Calculated properties

With r2SCAN with HSE06 band edges, we obtain for O vacancy in orthorhombic-I HfO2 (space group Pbca) (site 8c at 0.0 0.02 0.74, in the growth that favours it most) (remark: further charges may be stable) a midgap formation energy of -0.77 eV.
Calculations on a Li interstitial defect in diamond cubic silicon (space group Fd-3m) (at the defect's most favorable μ limit) with r2SCAN with HSE06 band edges yield a midgap formation energy of 0.36 eV.
Calculations on a substitutional Li impurity at the Ca site in Ca3O9Si2Zr (space group P2_1/c) (Wyckoff site 4e at 0.36, 0.08, 0.39, growth conditions giving the lowest defect formation energy) with r2SCAN with HSE06 band edges (remark: further charges may be stable) yield a midgap formation energy of 0.18 eV.
Calculations on the Sn vacancy in Ag2HgSSnTe3 (space group Cm) (at the defect's most favorable μ limit) with r2SCAN+rVV10 with HSE06 band edges yield a midgap formation energy of 1.81 eV.
Calculations on F on S's site in Cu2ZnSnS4 (space group Pmn21) (site 2a at 0 0.32 0.87, in the growth that favours it most) with r2SCAN with HSE06 band edges (remark: further charges may be stable) yield a midgap formation energy of 1.23 eV.
With r2SCAN+rVV10 with HSE06 band edges, we obtain for a Cd antisite on the Mg site in ordered Mg0.2Cd0.8Te (space group R3m) (at the defect's most favorable μ limit) a midgap formation energy of 0.00 eV.
Calculations on S vacancy in Y4N2S3 (space group Pnnm) (site 4g at 0.3 0.8 0, in the growth that favours it most) with r2SCAN with HSE06 band edges (remark: further charges may be stable) yield a midgap formation energy of 0.23 eV.
Calculations on a substitutional P impurity at the Si site in Cu2HgS2Se2Si (space group Fmm2) (at the defect's most favorable μ limit) with r2SCAN with HSE06 band edges yield a midgap formation energy of 1.23 eV.
With r2SCAN+rVV10 with HSE06 band edges, we obtain for the S vacancy in 2H-molybdenum sulfide selenide (space group P6_3mc) (at the defect's most favorable μ limit) a midgap formation energy of 1.88 eV.
Calculations on a substitutional F impurity at the O site in lithium orthoantimonate (Li3SbO4) (space group P2/c) (4g position, fractional coordinates 0.26, 0.14, 0.02, growth environment where the defect forms most readily) with r2SCAN with HSE06 band edges yield a midgap formation energy of 0.25 eV.
With r2SCAN with HSE06 band edges, we obtain for Si on Al's site in ScAlO3 perovskite (space group Pnma) (in the growth that favours it most) (remark: further charges may be stable) a midgap formation energy of 0.11 eV.
With r2SCAN+rVV10 with HSE06 band edges, we obtain for a substitutional Li impurity at the Sr site in ordered SrSe0.2S0.8 (space group C2/m) (Wyckoff position 4i (0.4, 0, 0.6), at the chemical potential limit that most favours the defect) a midgap formation energy of 0.53 eV.